Computed values

| formula | space group | theory | remark | magnetization M [μ_B/atom] |
|---|---|---|---|---|
| LuSc$_{15}$In$_{32}$O$_{72}$ | P3, No. 143 | DFT-r2SCAN | - | 0.00 |
| Pr$_2$ZnBi$_4$ | P-4m2, No. 115 | r2SCAN+rVV10 | 4f moments left out | 0.00 |
| Tb5Ni2Bi | I4/mcm | DFT-r2SCAN | 4f moments left out | 0.00 |
| Ba$_3$CdCr$_4$(PO$_4$)$_8$ | P1, No. 1 | r2SCAN+U | the magnetic order is undecided | 0.17 |
| K$_3$Er$_4$Cu$_5$Te$_{10}$ | Pmn2$_1$, No. 31 | r2SCAN+rVV10 | 4f moments left out | 0.00 |
| TiWRe | I4mm, No. 107 | r2SCAN+rVV10 | - | 0.00 |
| HoScO3 | Pnma | r2SCAN+rVV10 | 4f moments left out | 0.00 |
| NbCoRu | Imma, No. 74 | DFT-r2SCAN | - | 0.61 |
| Mg4Al3Cr4SbS16 | P2/m | DFT-HSE06 | - | 0.00 |
| Ti2NbBi | P42/mmc | DFT-r2SCAN | - | 0.44 |
| ZnBeSe$_2$ | I-42d, No. 122 | B3LYP | - | 0.00 |
| Pd$_4$Cu$_5$Si | P-1, No. 2 | DFT-r2SCAN | - | 0.00 |
| CuSbTe | Pnma, No. 62 | DFT-r2SCAN | - | 0.00 |
| SnGe$_3$O$_8$ | Immm, No. 71 | DFT-r2SCAN | - | 0.00 |
| Sm$_3$RuGa$_3$ | Cmcm, No. 63 | r2SCAN+rVV10 | 4f moments left out | 0.00 |
| Fe$_5$Pt$_6$Ge | Immm, No. 71 | DFT-r2SCAN | - | 1.48 |
| Ag$_2$HgGeSe$_4$ | I-42m, No. 121 | HSE06+D3 | - | 0.00 |
| SrAl4O7 | C2/c | DFT-r2SCAN | - | 0.00 |
| Ga$_4$AlSb$_5$ | R3m, No. 160 | r2SCAN+rVV10 | - | 0.00 |
| Ti$_3$V$_2$Ge$_3$ | P6$_3$/mcm, No. 193 | r2SCAN+rVV10 | - | 0.00 |
| Na$_3$AlP$_2$ | Ibam, No. 72 | DFT-r2SCAN | - | 0.00 |
| Cu$_2$ZnSiTe$_2$Se$_2$ | C2, No. 5 | HSE06+D3 | - | 0.00 |
| yttrium borate (YBO$_3$) | P2$_1$/c, No. 14 | r2SCAN+rVV10 | - | 0.00 |
| Ag2HgGeTeS3 | Cm | DFT-r2SCAN | - | 0.00 |
| CoGa$_8$Sn$_7$F$_{40}$ | C2, No. 5 | DFT-r2SCAN | the magnetic order is undecided | 0.05 |
| LaC$_2$BrO$_6$ | C2/c, No. 15 | r2SCAN+rVV10 | - | 0.00 |
| titanium monosilicide (TiSi) | Cmcm, No. 63 | DFT-r2SCAN | - | 0.00 |
| HfPdCuIn | F-43m, No. 216 | DFT-r2SCAN | - | 0.00 |
| Pt$_3$S$_4$ | R-3m, No. 166 | r2SCAN+rVV10 | - | 0.00 |
| BaPt$_2$SnBi | P4/nmm, No. 129 | DFT-r2SCAN | - | 0.00 |
| Gd$_3$Pd$_5$ | Cmcm, No. 63 | DFT-r2SCAN | the magnetic order is undecided | 0.91 |
| SrCaYBiO$_6$ | P2$_1$, No. 4 | DFT-r2SCAN | - | 0.00 |